Calculations on TiMgS3 in P4mm with vdW-DF-C09 (remark: doubtful) yield a mh* (harmonic average over directions) of 0.722 m_e.